Computed values

Ni2CoSi6 (space group P-3m1, No. 164), (10-10)-oriented surface, 9.9 Å film by revPBE (remark: doubtful: it includes the strain energy of another functional's geometry) => surface energy 1.5 J/m2
NiTiGe2 (space group Pmn21, No. 31), (100)-oriented surface, 5.8 Å film by DFT (LDA) => density of states within about 0.2 eV of the Fermi level 0.794 states/eV per atom
geversite (platinum diantimonide), neutral antimony vacancy, 24-atom cell, Pt-rich by DFT-PBEsol => formation energy 2.1 eV
Bi2Sr2O4BrCl (space group Amm2, No. 38) by DFT-PBEsol (remark: doubtful) => mean electron effective mass 0.63 m_e